Calculated properties

At the HSE06 hybrid DFT level, HfNb3CN3 (Pm-3m) (remark: without LO-TO splitting) shows a top zone-centre optical mode of 575 cm⁻¹.
At the PET-MAD-S 1.6 (machine-learned potential) level, triclinic Ti$_{4}$Ta$_{4}$CrMo (P$\bar{1}$) (remark: without LO-TO splitting) shows a top zone-centre optical mode of 258 cm⁻¹.
At the GGA-PBEsol level, tetragonal Y$_{2}$PdGa (P4/mmm) (remark: without LO-TO splitting) shows a top zone-centre optical mode of 178 cm⁻¹.
At the HISS level, orthorhombic Ti$_{4}$PdAu (Cmmm) (remark: without LO-TO splitting) shows a top zone-centre optical mode of 344 cm⁻¹.
According to PET-OMat-S (machine-learned potential), AuSnBi (P3m1) (remark: without LO-TO splitting) has a top zone-centre optical mode of 125 cm⁻¹.
At the PET-OMAD-S (machine-learned potential) level, φ-AgIn$_{2}$ (I4/mcm) (-4.5% biaxial strain in (110), no Poisson relaxation) (remark: without LO-TO splitting) shows a top zone-centre optical mode of 239 cm⁻¹.
At the rVV10 level, hexagonal TiS (P$\bar{6}$m2) (remark: without LO-TO splitting) shows a top zone-centre optical mode of 357 cm⁻¹.
At the GGA-PBEsol level, rhombohedral Hf$_{3}$Ge$_{3}$N$_{8}$ (R$\bar{3}$m) (+1.5% isotropic strain within the (11$\bar{2}$0) plane) (remark: without LO-TO splitting) shows a top zone-centre optical mode of 825 cm⁻¹.
At the PET-MAD-S 1.6+D3(BJ) (machine-learned potential) level, tetragonal KCuH$_{2}$ (I$\bar{4}$2d) (remark: without LO-TO splitting) shows a top zone-centre optical mode of 1705 cm⁻¹.
According to rev-vdW-DF2, L12 TaAl$_{3}$ (remark: without LO-TO splitting) has a top zone-centre optical mode of 330 cm⁻¹.
According to GGA-PBEsol, orthorhombic In$_{4}$AlP$_{3}$Sb$_{2}$ (Imm2) (pressure: 6 GPa) (remark: without LO-TO splitting) has a top zone-centre optical mode of 417 cm⁻¹.
At the GGA-PBEsol level, monoclinic In$_{3}$Ga$_{3}$Sb$_{2}$P$_{4}$ (Cm) (remark: without LO-TO splitting) shows a top zone-centre optical mode of 341 cm⁻¹.
At the HSE06+D3 level, cubic GeF$_{4}$ (I$\bar{4}$3m) (pressure: 2 GPa) (remark: without LO-TO splitting) shows a top zone-centre optical mode of 762 cm⁻¹.
According to GGA-PBEsol, Cd5SSe3Te (R3m) (+2.4% uniaxial strain along [11-20]) (remark: without LO-TO splitting) has a top zone-centre optical mode of 272 cm⁻¹.
According to DFT-LDA, Hg3ZnS4 (I-42m) (remark: without LO-TO splitting) has a top zone-centre optical mode of 313 cm⁻¹.
According to GGA-PBEsol, tetragonal SbAsO$_{4}$ (I4$_{1}$/a) (remark: without LO-TO splitting) has a top zone-centre optical mode of 756 cm⁻¹.